DFT results

We ran r2SCAN+U on VLiCs2F6 [C2/m] and found that its DOS effective mass md* of the conduction band is 18 mₑ, its conduction band effective density of states Nc at room temperature is 2e+21 per cm³, its energy of the next same-spin conduction band above the lowest conduction band is 2.11 eV, its separation between Ec↑ and Ec↓ is 1.23 eV, its hole mass is 18 mₑ and its hole DOS effective mass is 13 mₑ.

We ran r2SCAN+rVV10 on CoC34O4 [R-3m] and found that its DOS effective mass md* of the conduction band is 5.4 mₑ, its conduction band effective density of states Nc at room temperature is 3.1e+20 per cm³, its energy difference between the first and second conduction bands is 0.00 eV, its hole mass is 1.3 mₑ, its hole DOS effective mass is 2.2 mₑ and its effective density of states in the valence band at room temperature is 8.3e+19 per cm³.

We ran r2SCAN+U on nickel manganite [Fdd2] and found that its DOS effective mass md* of the conduction band is 2.5 mₑ, its conduction band effective density of states Nc at room temperature is 9.8e+19 per cm³, its energy of the next same-spin conduction band above the lowest conduction band is 0.02 eV, its hole mass is 3.0 mₑ, its hole DOS effective mass is 8.5 mₑ and its effective density of states in the valence band at room temperature is 6.2e+20 per cm³.

We ran DFT-r2SCAN on neodymium iodate [P21/c] and found that its DOS effective mass md* of the conduction band is 5.4 mₑ, its conduction band effective density of states Nc at room temperature is 3.1e+20 per cm³, its energy difference between the first and second conduction bands is 0.00 eV, its hole mass is 5.3 mₑ, its hole DOS effective mass is 4.5 mₑ and its effective density of states in the valence band at room temperature is 2.4e+20 per cm³.

We ran r2SCAN+rVV10 on BiMg2CaAs [P3m1] and found that its DOS effective mass md* of the conduction band is 1.8 mₑ, its conduction band effective density of states Nc at room temperature is 6.1e+19 per cm³, its energy difference between the first and second conduction bands is 0.93 eV, its hole mass is 0.45 mₑ, its hole DOS effective mass is 0.90 mₑ and its effective density of states in the valence band at room temperature is 2.2e+19 per cm³.

When Bi2ScCs3 [Ibam] is calculated with r2SCAN+rVV10, the DOS effective mass md* of the conduction band is 0.39 mₑ, the conduction band effective density of states Nc at room temperature is 6.1e+18 per cm³, the energy difference between the first and second conduction bands is 0.39 eV, the hole mass is 0.64 mₑ, the hole DOS effective mass is 1.1 mₑ and the effective density of states in the valence band at room temperature is 2.9e+19 per cm³.

When Cu3Er2KSe5 [Cmcm] is calculated with DFT-r2SCAN, the DOS effective mass md* of the conduction band is 0.60 mₑ, the conduction band effective density of states Nc at room temperature is 1.2e+19 per cm³, the energy difference between the first and second conduction bands is 0.03 eV, the hole mass is 0.64 mₑ, the hole DOS effective mass is 0.90 mₑ and the effective density of states in the valence band at room temperature is 2.1e+19 per cm³.

When SnMnRb2Br6 [Fm-3m] is calculated with r2SCAN+U+rVV10, the DOS effective mass md* of the conduction band is 0.87 mₑ, the conduction band effective density of states Nc at room temperature is 2.1e+19 per cm³, the energy of the next same-spin conduction band above the lowest conduction band is 0.56 eV, the hole mass is 1.1 mₑ, the hole DOS effective mass is 2.2 mₑ and the effective density of states in the valence band at room temperature is 8.2e+19 per cm³.

We ran DFT-r2SCAN on Sr2PtO4 [I41/acd] and found that its DOS effective mass md* of the conduction band is 4.3 mₑ, its conduction band effective density of states Nc at room temperature is 2.3e+20 per cm³, its energy difference between the first and second conduction bands is 0.00 eV, its hole mass is 2.1 mₑ, its hole DOS effective mass is 5.9 mₑ and its effective density of states in the valence band at room temperature is 3.6e+20 per cm³.

When Mn2Ca3O7 [Cmcm] is calculated with r2SCAN+U, the DOS effective mass md* of the conduction band is 1.5 mₑ, the conduction band effective density of states Nc at room temperature is 4.8e+19 per cm³, the energy of the next same-spin conduction band above the lowest conduction band is 0.00 eV, the hole mass is 4.7 mₑ, the hole DOS effective mass is 7.0 mₑ and the effective density of states in the valence band at room temperature is 4.6e+20 per cm³.

We ran r2SCAN+U on ScAu2FeO6 [C2/c] and found that its DOS effective mass md* of the conduction band is 1.8 mₑ, its conduction band effective density of states Nc at room temperature is 6.2e+19 per cm³, its energy of the next same-spin conduction band above the lowest conduction band is 0.25 eV, its hole mass is 2.5 mₑ, its hole DOS effective mass is 6.1 mₑ and its effective density of states in the valence band at room temperature is 3.7e+20 per cm³.

We ran DFT-r2SCAN on YCdIO6 [P-31c] and found that its DOS effective mass md* of the conduction band is 0.41 mₑ, its conduction band effective density of states Nc at room temperature is 6.7e+18 per cm³, its energy difference between the first and second conduction bands is 1.24 eV, its hole mass is 4.7 mₑ, its hole DOS effective mass is 13 mₑ and its effective density of states in the valence band at room temperature is 1.2e+21 per cm³.

When C13H22N2O [P-1] is calculated with r2SCAN+rVV10, the DOS effective mass md* of the conduction band is 8.2 mₑ, the conduction band effective density of states Nc at room temperature is 5.9e+20 per cm³, the energy difference between the first and second conduction bands is 0.24 eV, the hole DOS effective mass is 16 mₑ, the effective density of states in the valence band at room temperature is 1.6e+21 per cm³ and the energy offset between the first and second valence bands is 0.03 eV.

We ran DFT-r2SCAN on Np2Ag3LiS6 [C2/m] and found that its DOS effective mass md* of the conduction band is 13 mₑ, its conduction band effective density of states Nc at room temperature is 1.2e+21 per cm³, its energy of the next same-spin conduction band above the lowest conduction band is 0.00 eV, its hole mass is 1.7 mₑ, its hole DOS effective mass is 3.3 mₑ and its effective density of states in the valence band at room temperature is 1.5e+20 per cm³.

When K6BaBr8 [Fm-3m] is calculated with r2SCAN+rVV10, the DOS effective mass md* of the conduction band is 0.39 mₑ, the conduction band effective density of states Nc at room temperature is 6.1e+18 per cm³, the energy difference between the first and second conduction bands is 0.58 eV, the hole mass is 6.7 mₑ, the hole DOS effective mass is 11 mₑ and the effective density of states in the valence band at room temperature is 9.2e+20 per cm³.

When BaPr2PtO5 [P4/mbm] is calculated with DFT-r2SCAN, the DOS effective mass md* of the conduction band is 1.1 mₑ, the conduction band effective density of states Nc at room temperature is 3.1e+19 per cm³, the energy difference between the first and second conduction bands is 0.00 eV, the hole mass is 2.6 mₑ, the hole DOS effective mass is 3.4 mₑ and the effective density of states in the valence band at room temperature is 1.6e+20 per cm³.